YNi3Si3 (space group I4/mmm, tetragonal) | r2SCAN meta-GGA | real part ε1 of the complex permittivity for 633 nm light 1.5 | imaginary part of the dielectric function at 633 nm 13
Pd5BiAs (space group P4/mmm, tetragonal) | r2SCAN meta-GGA | modulus of the arsenic nuclear quadrupole coupling e²Qq/h 13.9 MHz | highest As NQR frequency 6.97 MHz
C30H22N4O8 (space group P-1, triclinic) | r2SCAN+rVV10 | 44 component of the elastic stiffness tensor in Voigt notation 9.1 GPa | 55 component of the elastic stiffness tensor in Voigt notation 12.0 GPa | 66 component of the elastic stiffness tensor in Voigt notation 6.9 GPa | 14 component of the elastic stiffness tensor in Voigt notation -3.6 GPa | 15 component of the elastic stiffness tensor in Voigt notation 3.0 GPa | 16 component of the elastic stiffness tensor in Voigt notation -3.0 GPa
GdCrO3 (space group Pnma, orthorhombic) | r2SCAN+U | rate of change of the band gap with pressure 4.7 meV/GPa | calculated band-gap deformation potential dE_g/d ln V -0.95 eV | calculated volume deformation potential of the minimum direct band gap -1.18 eV | d ln μ/d ln V of the magnetic moment μ 0.09 | bulk modulus B 203 GPa
MgZrPt (space group Pnma) | r2SCAN meta-GGA | NN Zr–Pt separation 2.67 Å | NN Mg–Pt separation 2.82 Å
Fe5Al3 (space group Im-3m) | r2SCAN + SOC | mL(Al) with spins along the a direction 0.003 μB
ZrNbAg (space group P4/nmm, tetragonal) | r2SCAN meta-GGA | reflectivity at 450 nm 56 % | reflectivity at 550 nm 59 % | reflectivity at 633 nm 56 % | reflectivity at 650 nm 56 %
YMg30VO32 (space group P4/mmm) | r2SCAN+U | local magnetic moment on V 2.24 μB